Calculated properties

Formula; Symmetry; Case; Method; Result
Mo3 S4 Se2; #8; -1.5% equibiaxial strain in (001); r2SCAN+D3(BJ); "hole mass (harmonic mean over directions) 0.768 m_e; energy relative to the unstrained cell 3.866 meV/atom; mean in-plane stress, positive in tension -2.147 GPa"
ZrCo2Al; Fm-3m; -; r²SCAN; "density of states within about 0.4 eV of the Fermi level 0.419 states/eV per atom; spin polarisation near the Fermi level 58.61 %; largest spin moment on one atom 0.801 μB"